Simulation summary

| crystal | space group | case | experiment | method | remark | static dielectric constant ε_0 |
|---|---|---|---|---|---|---|
| SnGeSiO6 | P312 | - | - | DFT (r2SCAN) | - | 11.5 |
| LuNaO2 | P6_3/mmc | - | - | DFT (PBEsol) | - | 14.9 |
| Mg2TeO5 | Cmcm | - | - | DFT (PBEsol) | - | 10.0 |
| ZnAuCsTe2 | Cmme | - | - | DFT (PBEsol) | - | 12.8 |
| delafossite CuGaO2 | R-3m | +0.8% uniaxial strain along [0001] | - | DFT-LDA | - | 10.4 |
| Rb2NbSeCl5 | I4mm | at 6 GPa | - | DFT (r2SCAN) | - | 7.2 |
| LuSF | P4/nmm | - | - | DFT (PBEsol) | doubtful | 16.3 |
| PbPdF6 | R-3 | biaxially strained by +2% in the (0001) plane, cell otherwise fixed | - | DFT (r2SCAN) | - | 10.0 |
| GaO | Imm2 | [010] axis strained uniaxially by -1% | - | DFT (r2SCAN) | - | 7.6 |
| AuLa2LiO2Te2 | P-4m2 | under biaxial strain of +1.5% in the (001) plane | - | r2SCAN+D3(BJ) | - | 20.8 |
| Hf2GeTiO8 | Cmm2 | - | - | DFT (r2SCAN) | doubtful: two programs disagree under PBEsol | 44.3 |
| SrGeF6 | Fm-3m | under biaxial strain of +1.2% in the (111) plane | - | DFT (r2SCAN) | - | 4.3 |
| Mg2CdZnSe4 | P-4m2 | - | - | DFT (r2SCAN) | - | 8.2 |
| Ba5Ta4O15 | P-3m1 | - | static permittivity 28 (ceramic, at 5.55 GHz) | DFT (r2SCAN) | - | 38.8 |
| Cs2AgRhCl6 | P-3m1 | +2% biaxial strain in the (10-10) plane, other dimensions held | - | DFT (r2SCAN) | - | 6.3 |
| Ga2In3AlAs2P4 | C2 | - | - | DFT (PBEsol) | doubtful | 14.2 |
| ordered TiRhAs0.5P0.5 | P-4m2 | lattice fixed to that of Zr2Rh2AsP | - | DFT (r2SCAN) | doubtful | 29.0 |
| θ-Al2O3 | C2/m | under biaxial strain of +1% in the (001) plane | unstrained Al2O3 (phase not stated): static permittivity 9 (at 0.1 GHz) | DFT (r2SCAN) | - | 8.5 |
| SnSrF6 | P312 | - | - | DFT (PBEsol) | - | 5.9 |
| Cd4BeS5 | I-4 | pressure: 2 GPa | - | r2SCAN+D3(BJ) | - | 8.6 |
| LiK2Sb | R3m | - | - | DFT (PBEsol) | doubtful | 11.9 |
| TaHfScO6 | P4_2nm | [100] axis strained uniaxially by +3% | - | DFT (r2SCAN) | - | 31.8 |
| Ga2Si2S3O3 | P1 | lattice fixed to that of Al2Si2S3O3 | - | DFT (r2SCAN) | - | 11.7 |
| ordered In0.25Ga0.25Sc0.5N | R3m | lattice fixed to that of InGaAl2N4 | - | DFT (r2SCAN) | - | 10.6 |